HgIn4Te2Se [P2/m], (111) surface
functional: r2SCAN+rVV10
surface energy γ: 0.40 J/m2

Na2ZnO2 [P21/c], (111) surface
functional: r2SCAN meta-GGA
surface energy γ: 0.73 J/m2

V6CoNi [Pm-3], (221) slab, non-spin-polarized
functional: r2SCAN meta-GGA
surface energy γ: 3.21 J/m2

BiSe2 [C2/m], (31-2) slab
functional: r2SCAN+D4
surface energy γ: 0.41 J/m2

HfTiC [C2/m], (100) slab
functional: r2SCAN meta-GGA
surface energy γ: 1.81 J/m2

RaMn2As2 [I4/mmm], (001) slab, non-spin-polarized
functional: r2SCAN meta-GGA
remark: may be polar
surface energy γ: 1.25 J/m2

La5Te7 [C2/m], (101) surface
functional: r2SCAN+rVV10
surface energy γ: 0.54 J/m2

ZnBeSi2N4 [Pc], (110) surface
functional: r2SCAN meta-GGA
remark: may be polar
surface energy γ: 2.18 J/m2

CaAl4S7 [Pmn21], (001) slab
functional: r2SCAN meta-GGA
surface energy γ: 0.50 J/m2

FePd5 [Cmmm], (100) slab
functional: r2SCAN meta-GGA
surface energy γ: 1.80 J/m2

CsPrZnSe3 [Cmcm], (130) slab
functional: r2SCAN+rVV10
surface energy γ: 0.40 J/m2

Nb4Ge2C [Fd-3m], (111) slab
functional: r2SCAN meta-GGA
surface energy γ: 2.02 J/m2

Ti2W [P-3m1], (21-30) slab
functional: r2SCAN meta-GGA
surface energy γ: 2.36 J/m2

BaPb3O4 [P-62c], (11-20) slab
functional: r2SCAN+rVV10
surface energy γ: 0.58 J/m2

InSbSe [Pnma], (001) slab
functional: r2SCAN+rVV10
surface energy γ: 0.46 J/m2

Mg7HgCd24Te32 [Fmm2], (110) slab
functional: r2SCAN meta-GGA
surface energy γ: 0.80 J/m2